formula & symmetry & case & measured & method & result \\
\hline
Sc2Rh3In & P-3m1 & - & - & r²SCAN & D_calc 8.67 g/cm³; decomposition energy ΔE_d (compound minus competing phases) 8 meV per atom; cohesive energy of the solid 5.43 eV atom⁻¹; D(E_F) 0.19 per eV per atom \\
Ca2Si5N8 & Cc & - & - & r²SCAN & D_calc 3.07 g/cm³; decomposition energy ΔE_d (compound minus competing phases) -38 meV per atom; cohesive energy of the solid 5.80 eV atom⁻¹ \\
Ba5Ir6O18 & Im-3 & - & - & r²SCAN & D_calc 8.38 g/cm³; decomposition energy ΔE_d (compound minus competing phases) 140 meV per atom; cohesive energy of the solid 5.16 eV atom⁻¹; D(E_F) 0.25 per eV per atom \\
Ba2As & I4/mmm & - & - & r2SCAN+rVV10 & D_calc 5.23 g/cm³; decomposition energy ΔE_d (compound minus competing phases) 65 meV per atom; D(E_F) 0.488 per eV per atom \\
Ca4HfO6 & R-3c & - & - & r²SCAN & D_calc 4.82 g/cm³; decomposition energy ΔE_d (compound minus competing phases) 130 meV per atom; cohesive energy of the solid 6.17 eV atom⁻¹ \\
LiFeSi & Pmmn & no spin & - & r²SCAN & D_calc 3.99 g/cm³; cohesive energy of the solid 3.65 eV atom⁻¹; D(E_F) 0.699 per eV per atom \\
Li2Mg3Ti6O16 & P21 & - & - & r²SCAN & D_calc 3.54 g/cm³; decomposition energy ΔE_d (compound minus competing phases) 19 meV per atom; cohesive energy of the solid 6.19 eV atom⁻¹ \\
Sr3Sn2O7 & Cmc21 & - & - & r²SCAN & D_calc 5.96 g/cm³; decomposition energy ΔE_d (compound minus competing phases) 0 meV per atom; cohesive energy of the solid 5.20 eV atom⁻¹ \\
CdZn4O5 & Cmc21 & - & - & r²SCAN & D_calc 5.98 g/cm³; decomposition energy ΔE_d (compound minus competing phases) 20 meV per atom; cohesive energy of the solid 3.63 eV atom⁻¹ \\
MoTeSe & Cm & - & - & r2SCAN+rVV10 & D_calc 7.19 g/cm³; decomposition energy ΔE_d (compound minus competing phases) 12 meV per atom; cohesive energy of the solid 4.25 eV atom⁻¹ \\
LiScSi2 & Cmcm & - & - & r²SCAN & D_calc 2.56 g/cm³; decomposition energy ΔE_d (compound minus competing phases) 39 meV per atom; cohesive energy of the solid 4.24 eV atom⁻¹; D(E_F) 0.19 per eV per atom \\
Ho2O2S & P-3m1 & - & density = 8.02 g/cm³ (X-ray) & r²SCAN & D_calc 8.13 g/cm³; decomposition energy ΔE_d (compound minus competing phases) -109 meV per atom \\